Relaxed structures from a DFT study of Re on Mg's site in Mg3CdTe4 (P-43m)

They can include metastable forms and reference structures, such as a clean host or a free molecule. Learned potentials proposed many of the starting structures, and made any amorphous part.

A periodic cell (Cd12Mg35ReTe48, charge +1), relaxed in r2SCAN+rVV10:
96
Lattice="6.4584 12.9167 6.4584 6.4584 6.4584 -12.9167 -6.4584 12.9167 -6.4584" pbc="T T T"
Te 1.516 21.11 -17.637
Mg 3.225 19.376 -16.101
Te 1.625 17.723 -14.555
Te 4.825 14.532 -14.538
Te 4.793 27.442 -14.542
Mg 3.236 16.148 -12.904
Cd 0.043 19.373 -12.906
Mg 3.228 22.564 -12.913
Te 1.65 14.525 -11.277
Te 8.088 14.571 -11.267
Te -1.634 17.759 -11.302
Te 4.821 17.751 -11.281
Te 1.627 21.02 -11.263
Te 4.808 24.198 -11.302
Te 4.948 11.182 -11.176
Re 6.46 9.681 -9.68
Mg 0 16.145 -9.681
Mg 6.461 16.179 -9.682
Mg 3.235 19.376 -9.674
Mg 9.682 19.376 -9.69
Mg 0 22.606 -9.655
Mg 6.459 22.606 -9.684
Mg 3.228 25.82 -9.678
Mg 6.457 29.034 -9.687
Mg 3.236 12.918 -9.643
Te 4.935 8.191 -8.189
Te 7.974 11.184 -8.188
Te 1.623 11.277 -8.101
Te -1.662 14.551 -8.072
Te 4.831 14.57 -8.1
Te 1.63 17.743 -8.087
Te 8.097 17.754 -8.084
Te 4.822 21.02 -8.086
Te 1.635 24.2 -8.08
Te 8.114 24.199 -8.067
Te 4.821 27.459 -8.093
Mg 3.233 9.733 -6.455
Cd 0.009 12.926 -6.452
Mg -3.233 16.187 -6.451
Mg 9.68 16.152 -6.462
Cd 0.004 19.384 -6.45
Cd 6.455 19.381 -6.461
Cd 12.871 19.373 -6.462
Mg 9.691 22.567 -6.452
Cd 6.447 25.826 -6.456
Mg 3.23 29.054 -6.462
Cd 6.418 12.932 -6.446
Mg 3.232 16.158 -6.449
Mg 3.222 22.602 -6.449
Te 1.653 8.092 -4.849
Te -1.657 11.306 -4.825
Te 4.835 11.277 -4.808
Te 8.104 14.529 -4.839
Te 1.645 14.551 -4.825
Te -1.624 17.731 -4.811
Te 11.291 17.726 -4.813
Te 4.834 17.751 -4.822
Te 1.629 21.016 -4.805
Te 8.084 21.022 -4.813
Te 4.815 24.201 -4.819
Mg 9.69 19.378 -3.272
Mg 3.234 6.466 -3.223
Mg 0.004 9.693 -3.232
Mg 3.233 12.925 -3.221
Mg 0.024 16.145 -3.227
Mg 6.47 16.152 -3.238
Mg 3.228 19.373 -3.228
Mg -0.017 22.603 -3.215
Mg 6.436 22.605 -3.228
Mg 3.219 25.832 -3.233
Te 1.624 4.814 -1.648
Te 4.817 8.092 -1.624
Te 1.635 11.285 -1.634
Te -1.626 14.561 -1.643
Te 4.837 14.561 -1.639
Te 1.64 17.741 -1.632
Te 8.122 17.764 -1.638
Te 4.816 21.012 -1.635
Te 1.624 24.218 -1.604
Cd 0.047 6.472 -0.004
Mg 3.235 9.699 0.005
Cd 0.007 12.922 0.008
Cd 6.455 12.918 0
Mg 3.234 16.145 -0.004
Cd 0.009 19.37 -0.002
Cd 6.45 19.376 -0.009
Mg 3.225 22.596 0.005
Te 4.826 11.289 1.643
Te 1.639 14.562 1.637
Te 8.095 14.551 1.629
Te 4.827 17.744 1.626
Te 1.638 21.001 1.638
Mg 3.226 6.457 3.191
Mg 6.457 16.144 3.202
Mg 3.231 19.365 3.223
Te 4.828 14.565 4.811

A periodic cell (Cd12Mg35ReTe48, charge -1, atomic moments summing to 3.1 μB), relaxed in r2SCAN+rVV10:
96
Lattice="6.4584 12.9167 6.4584 6.4584 6.4584 -12.9167 -6.4584 12.9167 -6.4584" pbc="T T T"
Te 1.603 21.063 -17.692
Mg 3.193 19.395 -16.158
Mg 3.232 12.918 -16.14
Mg 0.002 16.162 -16.146
Te 4.809 27.466 -14.561
Te 1.632 17.744 -14.545
Cd -0.052 19.409 -12.955
Mg 3.262 9.695 -12.894
Cd 0.01 12.924 -12.92
Cd 6.41 12.884 -12.889
Mg 3.227 16.144 -12.928
Cd 6.447 19.381 -12.924
Mg 3.193 22.614 -12.947
Cd 6.449 25.843 -12.918
Te 1.646 14.546 -11.276
Te -1.636 17.731 -11.272
Te 4.825 17.735 -11.283
Te 1.632 21.005 -11.291
Te 4.816 24.193 -11.294
Te 4.859 11.233 -11.24
Mg 3.265 6.48 -9.679
Mg 0.009 9.69 -9.688
Re 6.457 9.69 -9.694
Mg -3.228 12.914 -9.683
Mg 3.262 12.888 -9.701
Mg 9.653 12.891 -9.68
Mg -0.004 16.136 -9.689
Mg 6.458 16.131 -9.69
Mg 3.222 19.377 -9.7
Mg 9.692 19.376 -9.679
Mg 6.457 22.612 -9.69
Mg 3.23 25.836 -9.697
Te 4.86 8.146 -8.149
Te 8.054 11.235 -8.146
Te 1.641 11.282 -8.095
Te 4.823 14.547 -8.093
Te -1.641 14.553 -8.088
Te 1.633 17.739 -8.096
Te 8.09 17.736 -8.093
Te 4.822 21.008 -8.097
Te 1.631 24.198 -8.101
Te 8.1 24.193 -8.088
Te 4.825 27.471 -8.097
Mg 3.234 3.235 -6.456
Cd 0.013 6.465 -6.456
Mg -3.23 9.694 -6.458
Mg 3.262 9.675 -6.488
Cd 0.001 12.911 -6.467
Cd 6.507 12.887 -6.494
Mg 3.232 16.139 -6.469
Cd -0.011 19.371 -6.461
Cd 6.469 19.383 -6.453
Mg 3.229 22.608 -6.462
Cd -6.406 12.953 -6.423
Mg -3.261 16.136 -6.439
Mg 9.692 16.149 -6.447
Te 1.648 8.101 -4.827
Te -1.641 11.293 -4.823
Te 4.825 11.287 -4.835
Te 1.635 14.553 -4.825
Te 8.093 14.563 -4.814
Te -1.642 17.739 -4.826
Te 4.821 17.741 -4.827
Te 11.288 17.746 -4.83
Te 1.635 21.007 -4.829
Te 8.1 21.012 -4.819
Te 4.828 24.201 -4.829
Mg 6.455 9.686 -3.251
Mg 0.001 3.23 -3.215
Mg 3.224 6.447 -3.23
Mg -0.002 9.69 -3.241
Mg 3.232 12.907 -3.24
Mg -0.01 16.144 -3.234
Mg 6.466 16.154 -3.226
Mg 3.23 19.375 -3.228
Mg -0.001 22.6 -3.228
Te -1.634 8.106 -1.651
Te 1.632 4.829 -1.632
Te 4.82 8.098 -1.643
Te 1.634 11.283 -1.636
Te -1.645 14.553 -1.643
Te 4.821 14.552 -1.64
Te 1.631 17.739 -1.635
Te 8.102 17.75 -1.637
Te 4.825 21.012 -1.636
Te 1.638 24.187 -1.646
Mg 3.223 9.68 0.003
Cd 6.462 12.92 0
Mg 3.232 16.148 0.002
Te 1.632 8.089 1.628
Te 4.824 11.282 1.631
Te 1.636 14.551 1.635
Te 8.095 14.553 1.636
Te 4.829 17.744 1.634
Te 1.636 21.01 1.637
Te 4.826 14.546 4.825

A periodic cell (Cd12Mg35ReTe48, atomic moments summing to 2.3 μB), relaxed in r2SCAN+rVV10:
96
Lattice="6.4584 12.9167 6.4584 6.4584 6.4584 -12.9167 -6.4584 12.9167 -6.4584" pbc="T T T"
Cd 0.021 19.397 -19.275
Te 1.609 21.016 -17.549
Mg 3.233 12.892 -16.123
Mg 3.277 19.32 -16.083
Te 1.632 17.697 -14.552
Cd -0.039 19.394 -13.02
Mg 3.199 22.625 -12.995
Mg 3.238 16.126 -12.909
Mg 3.253 9.681 -12.821
Cd 6.433 12.882 -12.841
Te 1.604 21.024 -11.363
Te 1.605 14.566 -11.277
Te 4.822 17.749 -11.293
Te -1.653 17.769 -11.316
Te 4.805 24.185 -11.308
Te 8.096 27.435 -11.268
Te 4.842 11.27 -11.11
Re 6.458 9.693 -9.685
Mg -3.244 12.917 -9.675
Mg -0.045 16.169 -9.691
Mg 6.461 16.163 -9.699
Mg 3.199 19.4 -9.74
Mg 9.712 19.395 -9.655
Mg 6.462 22.615 -9.684
Mg 3.221 25.819 -9.702
Mg 6.452 29.028 -9.689
Mg 3.18 12.972 -9.64
Te 4.838 8.102 -8.29
Te 8.079 11.28 -8.275
Te 1.593 11.292 -8.104
Te -1.678 14.57 -8.066
Te 4.817 14.589 -8.099
Te 8.093 17.749 -8.095
Te 1.628 17.756 -8.123
Te 4.799 21.013 -8.122
Te 1.614 24.189 -8.115
Te 4.813 27.442 -8.095
Te 11.302 21.021 -8.022
Te 8.116 24.175 -8.048
Mg 3.254 9.687 -6.555
Cd 6.485 12.897 -6.551
Cd -0.002 6.457 -6.456
Mg 9.68 16.131 -6.478
Mg 3.212 16.167 -6.469
Cd 0.004 19.392 -6.481
Cd 6.429 19.375 -6.485
Mg 3.213 22.604 -6.474
Cd 6.454 25.819 -6.453
Mg 3.224 29.049 -6.46
Cd -0.025 12.929 -6.447
Mg -3.275 16.134 -6.38
Te 1.677 8.093 -4.866
Te 4.838 11.273 -4.899
Te 8.089 14.523 -4.856
Te -1.624 11.258 -4.814
Te 1.637 14.553 -4.835
Te -1.607 17.744 -4.842
Te 4.811 17.745 -4.828
Te 11.271 17.7 -4.822
Te 1.629 21.019 -4.821
Te 8.05 20.997 -4.818
Te 4.795 24.197 -4.825
Mg 6.448 9.681 -3.273
Mg 3.242 12.897 -3.271
Mg 6.446 16.12 -3.257
Mg 9.627 19.311 -3.279
Mg -3.181 19.426 -3.302
Mg -0.002 3.224 -3.201
Mg 3.211 6.445 -3.223
Mg 0.026 9.653 -3.235
Mg 0.01 16.147 -3.236
Mg 3.219 19.376 -3.231
Mg 0.014 22.63 -3.216
Mg 6.421 22.601 -3.229
Te 4.818 8.1 -1.657
Te 1.639 11.288 -1.654
Te 4.812 14.535 -1.652
Te 1.618 4.815 -1.591
Te -1.617 8.063 -1.62
Te -1.611 14.554 -1.634
Te 1.64 17.733 -1.635
Te 8.066 17.708 -1.635
Te -1.622 21.012 -1.645
Te 4.803 21.005 -1.625
Te 1.63 24.223 -1.594
Mg 3.243 9.707 -0.017
Cd 0.022 12.923 0.007
Cd 6.459 12.918 -0.007
Mg 3.241 16.142 0
Cd -0.001 19.366 -0.005
Mg 3.215 22.595 0.018
Te 1.64 8.127 1.613
Te 4.826 11.294 1.643
Te 8.084 14.552 1.643
Te 4.833 17.732 1.645
Te 1.654 14.558 1.653

A periodic cell (Cd12Mg35ReTe48, charge +2, atomic moments summing to 0.8 μB), relaxed in r2SCAN+rVV10 with forces of up to 0.14 eV/Å left:
96
Lattice="6.4584 12.9167 6.4584 6.4584 6.4584 -12.9167 -6.4584 12.9167 -6.4584" pbc="T T T"
Te 1.475 21.103 -17.633
Mg 3.256 19.355 -16.08
Te 1.633 17.719 -14.561
Te 4.786 27.43 -14.543
Mg 3.244 16.137 -12.903
Cd 0.088 19.332 -12.86
Mg 3.253 22.536 -12.895
Te 1.659 14.519 -11.274
Te 8.091 14.568 -11.258
Te -1.631 17.75 -11.299
Te 4.815 17.755 -11.287
Te 1.632 21.025 -11.255
Te 4.803 24.189 -11.309
Te 4.998 11.178 -11.17
Re 6.461 9.681 -9.679
Mg 0.002 16.136 -9.681
Mg 6.46 16.193 -9.685
Mg 3.238 19.372 -9.663
Mg 6.46 22.608 -9.684
Mg 3.226 25.808 -9.68
Mg 6.46 29.018 -9.688
Mg 3.21 12.928 -9.621
Mg -0.004 22.599 -9.637
Te 4.984 8.186 -8.191
Te 7.928 11.182 -8.199
Te 1.62 11.272 -8.102
Te -1.662 14.546 -8.072
Te 4.827 14.57 -8.112
Te 1.624 17.736 -8.093
Te 8.101 17.76 -8.085
Te 4.821 21.027 -8.09
Te 1.633 24.196 -8.079
Te 8.119 24.199 -8.063
Te 4.82 27.451 -8.097
Mg 9.674 16.144 -6.469
Mg -3.202 16.206 -6.475
Mg 3.231 16.167 -6.451
Cd 12.825 19.334 -6.511
Cd 0.013 19.386 -6.452
Cd 6.444 19.382 -6.466
Mg 9.664 22.542 -6.474
Cd 6.446 25.822 -6.451
Mg 3.235 29.052 -6.469
Mg 3.208 9.755 -6.439
Cd 0.007 12.93 -6.448
Cd 6.371 12.967 -6.407
Mg 3.216 22.596 -6.444
Te 1.659 8.094 -4.855
Te -1.657 11.307 -4.824
Te 4.829 11.263 -4.805
Te 1.659 14.544 -4.833
Te 8.104 14.524 -4.84
Te -1.621 17.721 -4.813
Te 4.839 17.741 -4.821
Te 11.285 17.723 -4.809
Te 1.623 21.013 -4.798
Te 8.083 21.027 -4.811
Te 4.81 24.2 -4.818
Mg -3.205 19.382 -3.295
Mg 9.665 19.363 -3.295
Mg 3.241 6.468 -3.234
Mg 0.006 9.693 -3.241
Mg 3.232 12.923 -3.211
Mg 0.039 16.137 -3.232
Mg 6.48 16.153 -3.237
Mg 3.229 19.367 -3.233
Mg -0.026 22.594 -3.215
Mg 6.421 22.603 -3.228
Mg 3.214 25.829 -3.234
Te 1.638 4.807 -1.652
Te -1.628 8.073 -1.629
Te 4.806 8.082 -1.616
Te 1.629 11.278 -1.64
Te -1.625 14.562 -1.647
Te 4.844 14.56 -1.65
Te 1.643 17.734 -1.638
Te 8.131 17.768 -1.641
Te 4.809 21.012 -1.635
Te 1.622 24.208 -1.61
Cd 0.093 6.51 -0.049
Mg 3.234 9.706 0.003
Cd 0.015 12.919 0.008
Cd 6.451 12.917 -0.001
Mg 3.238 16.137 -0.014
Cd 0.012 19.361 -0.006
Cd 6.451 19.379 -0.018
Mg 3.223 22.595 0.006
Te 4.823 11.284 1.644
Te 1.633 14.568 1.631
Te 8.103 14.551 1.624
Te 4.828 17.743 1.616
Te 1.642 20.995 1.637
Mg 3.215 12.919 3.209
Mg 6.46 16.145 3.184
Mg 3.237 19.355 3.221
Te 4.821 14.574 4.802

A periodic cell (Cd6Mg17ReTe24, charge +3, net moment 2 μB), relaxed in HSE06:
48
Lattice="6.4584 -6.4584 6.4584 6.4584 -6.4584 -6.4584 6.4584 12.9167 0" pbc="T T T"
Te 8.075 1.663 -4.764
Te 11.305 4.789 -4.763
Te 7.92 -4.711 -4.696
Mg 9.768 0.036 -3.338
Mg 9.614 6.418 -3.337
Re 6.457 -3.228 -3.214
Mg 12.942 3.14 -3.226
Mg 9.729 -6.514 -3.13
Te 4.992 -4.713 -1.743
Te 7.93 -1.749 -1.743
Te 11.313 -4.844 -1.639
Te 14.585 -1.645 -1.622
Te 11.278 1.585 -1.637
Te 4.801 1.68 -1.625
Te 14.579 4.773 -1.626
Te 8.105 4.862 -1.641
Cd 13.102 -6.354 -0.087
Mg 9.69 3.223 -0.064
Mg 9.765 -3.316 0.037
Mg 16.15 -3.234 0.02
Mg 3.157 -3.148 0.036
Cd 12.942 -0.023 -0.026
Mg 16.116 3.106 -0.015
Mg 3.266 3.347 -0.015
Cd 6.447 6.468 -0.025
Cd 6.335 0.121 0.094
Cd 13.042 6.325 0.094
Te 8.117 -4.84 1.627
Te 4.803 -1.627 1.633
Te 11.259 -1.619 1.589
Te 8.136 1.609 1.59
Te 11.24 4.842 1.59
Te 8.12 8.072 1.59
Te 14.505 1.662 1.654
Te 4.876 4.79 1.655
Te 11.454 -8.204 1.757
Mg 6.461 -3.235 3.208
Mg 12.894 -3.147 3.231
Mg 9.712 0.003 3.22
Mg 6.542 3.209 3.227
Mg 12.833 3.239 3.225
Mg 9.667 6.45 3.221
Mg 9.649 -6.408 3.328
Te 4.831 -4.813 4.794
Te 8.092 -1.655 4.792
Te 11.257 1.633 4.84
Te 14.523 4.835 4.814
Cd 12.741 6.344 6.372

A periodic cell (Cd6Mg17ReTe24, charge +2, net moment 1 μB), relaxed in HSE06:
48
Lattice="6.4584 -6.4584 6.4584 6.4584 -6.4584 -6.4584 6.4584 12.9167 0" pbc="T T T"
Te 8.085 1.651 -4.784
Te 11.303 4.793 -4.784
Te 7.953 -4.72 -4.728
Mg 9.739 0.006 -3.316
Mg 9.653 6.44 -3.315
Mg 9.718 -6.496 -3.161
Re 6.465 -3.235 -3.226
Mg 12.945 3.16 -3.232
Te 4.978 -4.718 -1.729
Te 7.958 -1.758 -1.733
Te 8.113 4.856 -1.651
Te 11.326 -4.866 -1.632
Te 14.58 -1.65 -1.637
Te 11.278 1.586 -1.647
Te 4.805 1.665 -1.624
Te 14.588 4.775 -1.627
Mg 9.694 3.221 -0.053
Cd 6.544 -6.527 0.019
Cd 13.044 -6.433 -0.026
Mg 9.739 -3.309 0
Mg 3.195 -3.168 -0.001
Mg 16.153 -3.237 0.011
Cd 6.392 0.045 0.018
Cd 12.934 -0.029 -0.027
Cd 19.27 -0.046 -0.023
Mg 16.139 3.131 0.004
Mg 3.253 3.31 0.004
Cd 6.46 6.468 -0.027
Te 8.122 -4.852 1.623
Te 4.812 -1.626 1.626
Te 11.259 -1.638 1.587
Te 8.12 1.6 1.579
Te 14.512 1.646 1.646
Te 4.877 4.798 1.645
Te 11.267 4.844 1.578
Te 8.129 8.082 1.588
Te 11.436 -8.209 1.729
Mg 6.467 -3.241 3.208
Mg 12.899 -3.175 3.226
Mg 9.706 -0.001 3.21
Mg 6.525 3.194 3.221
Mg 12.86 3.248 3.221
Mg 9.682 6.446 3.211
Mg 9.675 -6.439 3.299
Te 4.832 -4.823 4.799
Te 8.102 -1.655 4.796
Te 11.268 1.633 4.823
Te 14.523 4.846 4.825

A periodic cell (Cd6Mg17ReTe24, net moment 3 μB), relaxed in HSE06:
48
Lattice="6.4584 -6.4584 6.4584 6.4584 -6.4584 -6.4584 6.4584 12.9167 0" pbc="T T T"
Cd 6.484 -6.414 -6.367
Te 11.34 -1.613 -4.816
Te 8.091 1.684 -4.821
Te 11.301 4.798 -4.819
Te 8.107 -4.825 -4.646
Mg 9.771 0.092 -3.294
Mg 9.625 6.392 -3.291
Mg 9.792 -6.535 -3.212
Re 6.469 -3.217 -3.232
Mg 12.99 3.241 -3.236
Te 4.828 -4.821 -1.826
Te 8.106 -1.605 -1.827
Te 14.577 -1.614 -1.657
Te 11.312 -11.25 -1.585
Te 8.172 -8.117 -1.603
Te 11.336 -4.855 -1.628
Te 4.764 1.683 -1.602
Te 11.327 1.674 -1.635
Te 8.074 4.804 -1.638
Cd 6.437 -6.434 -0.121
Mg 3.264 -3.205 -0.108
Mg 9.666 -3.231 -0.109
Cd 6.497 -0.002 -0.116
Mg 16.157 -3.22 -0.02
Cd 12.911 -0.015 -0.013
Mg 9.697 3.238 0.003
Cd 6.489 6.49 -0.014
Mg 9.729 -9.692 0.101
Cd 12.904 -6.484 0.095
Mg 3.205 3.259 0.097
Te 8.057 -4.788 1.551
Te 4.875 -1.648 1.551
Te 11.231 -1.646 1.584
Te 8.106 1.602 1.602
Te 14.51 1.635 1.644
Te 11.285 4.881 1.597
Te 8.158 8.125 1.586
Te 11.286 -8.07 1.82
Mg 9.599 -6.358 3.25
Mg 6.466 -3.218 3.221
Mg 12.862 -3.218 3.221
Mg 9.672 -0.025 3.238
Mg 6.501 3.208 3.221
Mg 12.889 3.272 3.218
Mg 9.722 6.507 3.237
Te 8.053 -8.042 4.827
Te 11.279 1.632 4.804
Te 8.077 -1.642 4.87

A periodic cell (Cd6Mg17ReTe24, net moment 5 μB), relaxed in HSE06:
48
Lattice="6.4584 -6.4584 6.4584 6.4584 -6.4584 -6.4584 6.4584 12.9167 0" pbc="T T T"
Te 8.082 -4.806 -4.817
Te 11.298 -1.614 -4.828
Te 8.094 1.65 -4.831
Te 11.298 4.831 -4.831
Mg 9.699 -6.444 -3.232
Re 6.466 -3.217 -3.239
Mg 9.692 0.016 -3.244
Mg 12.939 3.238 -3.238
Mg 9.701 6.467 -3.244
Te 4.855 -4.809 -1.657
Te 8.081 -1.628 -1.659
Te 8.114 -8.087 -1.638
Te 11.296 -4.808 -1.648
Te 14.568 -1.616 -1.644
Te 11.293 1.647 -1.644
Te 4.822 1.65 -1.636
Te 8.102 4.833 -1.646
Mg 9.701 -9.687 0.011
Cd 6.475 -6.456 -0.013
Cd 12.928 -6.445 -0.011
Mg 3.252 -3.208 -0.024
Mg 9.683 -3.227 -0.023
Mg 16.155 -3.218 -0.009
Cd 6.461 0.017 -0.013
Cd 12.921 0.005 -0.013
Mg 9.697 3.24 -0.009
Mg 3.233 3.252 0.011
Cd 6.476 6.472 -0.013
Te 11.309 -8.087 1.641
Te 8.099 -4.817 1.624
Te 4.834 -1.617 1.625
Te 11.279 -1.627 1.615
Te 8.103 1.644 1.625
Te 14.552 1.637 1.631
Te 11.288 4.838 1.625
Te 8.113 8.109 1.614
Mg 9.693 -6.448 3.227
Mg 6.466 -3.218 3.218
Mg 12.911 -3.216 3.22
Mg 9.69 0.001 3.221
Mg 6.477 3.247 3.219
Mg 12.913 3.234 3.219
Mg 9.703 6.482 3.22
Te 8.097 -8.087 4.808
Te 4.837 -4.809 4.821
Te 8.098 -1.627 4.819
Te 11.285 1.638 4.817
Cd 6.466 -6.452 6.448

A periodic cell (Cd6Mg17ReTe24, charge -1, net moment 4 μB), relaxed in HSE06:
48
Lattice="6.4584 -6.4584 6.4584 6.4584 -6.4584 -6.4584 6.4584 12.9167 0" pbc="T T T"
Te 8.075 -4.783 -4.786
Te 11.285 -1.625 -4.834
Te 8.075 1.629 -4.836
Te 11.307 4.824 -4.833
Mg 9.668 -6.448 -3.241
Re 6.463 -3.232 -3.234
Mg 12.908 -3.219 -3.228
Mg 9.658 -0.014 -3.235
Mg 12.929 3.23 -3.227
Mg 9.725 6.466 -3.23
Te 4.86 -4.788 -1.681
Te 8.066 -1.67 -1.681
Te 8.11 11.254 -1.65
Te 8.099 -8.099 -1.625
Te 11.267 -4.805 -1.65
Te 14.558 -1.637 -1.629
Te 4.817 1.631 -1.624
Te 11.276 1.625 -1.641
Te 8.108 4.818 -1.647
Mg 9.711 -9.684 0.009
Cd 12.841 -6.487 0.013
Mg 3.269 -3.236 -0.019
Mg 9.648 -3.231 -0.02
Mg 16.152 -3.233 0.018
Cd 0.083 0.022 0.012
Cd 6.506 -0.027 -0.034
Cd 12.908 -0.007 0.003
Mg 3.208 3.223 0.007
Mg 9.691 3.225 0.009
Cd 6.482 6.453 -0.001
Cd 12.871 6.479 -0.035
Te 8.089 -4.841 1.633
Te 4.828 -1.622 1.631
Te 11.266 -1.641 1.631
Te 8.091 1.646 1.647
Te 14.556 1.618 1.628
Te 11.287 4.807 1.649
Te 8.113 8.09 1.633
Te 11.307 -8.14 1.673
Mg 9.706 -6.477 3.216
Mg 6.459 -3.23 3.217
Mg 12.905 -3.242 3.231
Mg 9.675 -0.006 3.234
Mg 12.926 3.21 3.229
Mg 9.706 6.459 3.239
Te 4.842 -4.831 4.83
Te 8.08 -1.63 4.826
Te 11.284 1.625 4.83

A periodic cell (Cd6Mg17ReTe24, charge -3, net moment 2 μB), relaxed in HSE06:
48
Lattice="6.4584 -6.4584 6.4584 6.4584 -6.4584 -6.4584 6.4584 12.9167 0" pbc="T T T"
Te 11.334 4.829 -4.867
Te 11.246 -1.599 -4.842
Te 7.981 -4.609 -4.647
Mg 9.606 -6.38 -3.326
Mg 12.878 -3.184 -3.25
Mg 9.627 0.03 -3.219
Mg 6.433 3.166 -3.226
Mg 12.945 3.281 -3.225
Mg 9.752 6.422 -3.223
Re 6.464 -3.243 -3.012
Te 4.867 -4.838 -1.684
Te 11.229 -4.763 -1.724
Te 8.054 -1.633 -1.687
Te 14.566 -1.638 -1.652
Te 8.153 -8.095 -1.625
Te 4.77 1.628 -1.621
Te 11.303 1.657 -1.641
Te 8.076 4.794 -1.646
Mg 3.316 -3.245 -0.079
Mg 9.605 -3.22 -0.08
Mg 9.796 -9.657 0.035
Mg 16.148 -3.234 0.038
Cd 6.492 -0.027 -0.049
Cd 12.913 -0.015 0.006
Cd 0.26 0.066 0.046
Mg 3.127 3.199 0.029
Mg 9.691 3.229 0.008
Cd 6.469 6.462 0.006
Cd 12.895 6.476 -0.049
Cd 12.651 -6.539 0.05
Te 8.107 -4.843 1.625
Te 14.503 -4.839 1.59
Te 11.266 -1.668 1.627
Te 4.814 -1.621 1.626
Te 14.591 1.592 1.613
Te 8.114 8.119 1.627
Te 8.085 1.668 1.659
Te 11.296 4.788 1.661
Te 11.398 -8.321 1.829
Mg 9.772 -6.539 3.132
Mg 6.462 -3.231 3.208
Mg 9.661 -0.031 3.226
Mg 12.961 3.178 3.209
Mg 9.721 6.486 3.229
Te 14.609 4.758 4.736
Te 4.866 -4.843 4.821
Te 8.056 -1.616 4.818
Te 11.274 1.631 4.807

A periodic cell (Cd6Mg17ReTe24, charge +5), relaxed in HSE06:
48
Lattice="6.4584 -6.4584 6.4584 6.4584 -6.4584 -6.4584 6.4584 12.9167 0" pbc="T T T"
Te 11.316 -1.72 -4.781
Te 7.849 -4.678 -4.659
Te 8.042 1.644 -4.724
Te 11.309 4.797 -4.723
Mg 9.879 0.12 -3.397
Mg 9.493 6.341 -3.387
Re 6.44 -3.234 -3.224
Mg 12.938 3.108 -3.231
Mg 9.842 -6.611 -3.101
Te 5.017 -4.68 -1.792
Te 7.865 -1.79 -1.798
Te 11.314 -4.8 -1.707
Te 4.806 1.655 -1.679
Te 14.55 4.795 -1.677
Te 14.607 -1.634 -1.583
Te 11.301 1.594 -1.61
Te 8.062 4.851 -1.617
Cd 13.17 -6.229 -0.199
Mg 16.015 3.045 -0.124
Mg 9.675 3.221 -0.092
Mg 3.345 3.4 -0.124
Cd 12.958 -0.017 -0.019
Cd 6.406 6.45 -0.015
Mg 9.87 -3.342 0.087
Mg 16.138 -3.239 0.053
Mg 9.491 9.782 0.078
Cd 6.257 0.256 0.207
Cd 13.082 6.196 0.195
Te 8.091 -4.812 1.559
Te 4.811 -1.674 1.567
Te 11.266 -1.58 1.6
Te 8.173 1.616 1.604
Te 11.18 4.827 1.603
Te 8.088 8.029 1.6
Te 14.5 1.702 1.673
Te 11.487 -8.255 1.787
Mg 6.454 -3.245 3.172
Mg 12.879 -3.118 3.224
Mg 9.695 -0.013 3.247
Mg 6.614 3.243 3.224
Mg 12.737 3.19 3.217
Mg 9.656 6.456 3.242
Mg 9.522 -6.332 3.357
Te 14.495 4.776 4.743
Te 4.854 -4.801 4.79
Te 8.043 -1.678 4.792
Te 11.211 1.61 4.88
Cd 12.637 6.197 6.248

A periodic cell (Cd6Mg17ReTe24, charge -2, net moment 3 μB), relaxed in HSE06:
48
Lattice="6.4584 -6.4584 6.4584 6.4584 -6.4584 -6.4584 6.4584 12.9167 0" pbc="T T T"
Te 11.263 -1.62 -4.838
Te 11.31 4.833 -4.848
Te 8.021 -4.741 -4.745
Mg 9.628 -6.425 -3.269
Re 6.468 -3.232 -3.233
Mg 12.885 -3.212 -3.228
Mg 9.611 -0.04 -3.203
Mg 6.452 3.195 -3.225
Mg 12.928 3.25 -3.225
Mg 9.773 6.494 -3.202
Te 11.245 -4.792 -1.656
Te 4.914 -4.741 -1.724
Te 1.673 -1.673 -1.657
Te 8.013 -1.716 -1.718
Te 8.111 4.818 -1.654
Te 8.098 -8.097 -1.618
Te 14.551 -1.634 -1.628
Te 4.82 1.628 -1.62
Te 11.273 1.63 -1.649
Cd 6.526 -0.056 -0.053
Cd 12.846 6.506 -0.057
Mg 9.753 -9.643 0.03
Cd 12.79 -6.506 0.014
Mg 3.315 -3.262 -0.039
Mg 9.603 -3.206 -0.035
Mg 16.15 -3.234 0.026
Cd 0.133 0.042 0.016
Cd 12.905 0.004 0.011
Mg 3.169 3.184 0.024
Mg 9.689 3.224 0.013
Cd 6.482 6.442 0.007
Te 8.087 -4.848 1.639
Te 14.53 -4.841 1.609
Te 4.827 -1.618 1.64
Te 11.273 -1.649 1.637
Te 14.577 1.615 1.622
Te 8.109 8.097 1.635
Te 11.365 -8.181 1.718
Te 8.085 1.655 1.659
Te 11.292 4.796 1.659
Mg 9.745 -6.5 3.184
Mg 6.458 -3.233 3.213
Mg 9.671 -0.012 3.236
Mg 12.951 3.205 3.229
Mg 9.71 6.465 3.24
Te 4.844 -4.834 4.834
Te 8.075 -1.628 4.828
Te 11.29 1.623 4.83
